* Zn2STe (P-4m2), -3% biaxial strain in (001), no Poisson relaxation: PET-OMAD-S (machine-learned potential) energy relative to the unstrained cell 19.17 meV/atom, mean in-plane stress, positive in tension -4.637 GPa
* Al2PAs (R3m), -1% biaxial strain in the (0001) plane: GFN1-xTB (tight binding) energy relative to the unstrained cell 2.035 meV/atom, mean in-plane stress, positive in tension -1.545 GPa
* α-silicon nitride, -0.5% (11-20) biaxial strain: GFN1-xTB (tight binding) energy relative to the unstrained cell 0.590 meV/atom, mean in-plane stress, positive in tension -1.715 GPa
* zinc selenide, +1% (111) biaxial strain: SevenNet-0 (machine-learned potential) energy relative to the unstrained cell 1.616 meV/atom, mean in-plane stress, positive in tension 1.082 GPa
* SnGe4Si (P3m1), -2.25% (11-20) biaxial strain: GFN1-xTB (tight binding) energy relative to the unstrained cell 9.538 meV/atom, mean in-plane stress, positive in tension -2.527 GPa
* PdPtSe2S2, ultrathin sheet, +0.75% uniaxial strain along the shortest lattice vector: DFT-PBEsol energy relative to the unstrained cell 0.412 meV/atom, uniaxial stress, positive in tension 0.389 N/m
* InGa3O6 (indium gallium oxide) (Cm), under uniaxial strain of +2.25% in the [010] direction, other dimensions fixed: SevenNet-0 (machine-learned potential) energy relative to the unstrained cell 4.780 meV/atom, uniaxial stress, positive in tension 5.627 GPa
* KBBF (KBe2BO3F2) (R32), -2.25% biaxial strain in the (0001) plane: PET-MAD-S 1.6 (machine-learned potential) energy relative to the unstrained cell 10.58 meV/atom, mean in-plane stress, positive in tension -6.491 GPa